Simulation summary

At the PET-MAD (a learned potential) level, Se hopping along Si²⁺-O-Si⁴⁺ at a Si(001)/SiO2 interface, model B (across 21: Si-O-Si 150°) at -1.5% strain shows an energy change in the hop of 0.271 eV and a migration barrier of 0.64 eV. At the PET-MAD (a learned potential) level, oxygen on +3%-strained Pt_ML/Pd(111) shows a O adsorption energy at 1/4 ML of -2.20 eV, a O adsorption energy from 1/4 to 1/2 ML of -1.60 eV, a O adsorption energy from 1/2 to 1 ML of -0.532 eV and a upright O vibration at 1/4 ML of 412 cm⁻¹. According to LDA (SIESTA, on a learned potential's structure, single-ζ), Ru (10-12) GB structure 2 with S_i at site 2 has a specific resistance of 0.5514 fΩ m². At the PET-MAD (a learned potential) level, a Σ3(112) molybdenum grain boundary modeled in a 2-fold supercell with an interstitial sulfur impurity at site 1 shows a segregation energy per defect of 0.334 eV and an excess volume of 0.670 Å. At the CCSD(T) (PySCF, jul-cc-pV(D+d)Z) level, the pathway for Si(OH)2 insertion into the H3Si-OH bond shows a binding energy of the complex of 17.25 kJ/mol, an insertion barrier of 45.61 kJ/mol and a reaction energy of -136.30 kJ/mol. At the a tunnelling model on r2SCAN (VASP, relaxed) level, wide sample 3 of the Si0.5Ge0.5/amorphous Ti0.50(Si,Ge)0.50 interface with Ga in place of Si at site 3 of layer 5 (surrounded by 1 Ge and 3 Si) shows a log10 of the contact resistivity in Ω cm² of -9.26. At the r2SCAN (VASP, relaxed) level, Sb substituting for Si in atomic plane 3 of the interface between amorphous Ti0.33(Si,Ge)0.67 and Si0.5Ge0.5 (site 1, coordinated by 3 Ge and 1 Si, sample 4) shows a segregation energy from the bulk of -0.591 eV, a shift of the electron barrier of -0.155 eV and a volume added by the dopant of 6.51 Å³. According to LDA (SIESTA, on a learned potential's structure, single-ζ), a Σ19(116) grain boundary in Mo with O at interstitial site 2 has a specific resistance of 0.8763 fΩ m².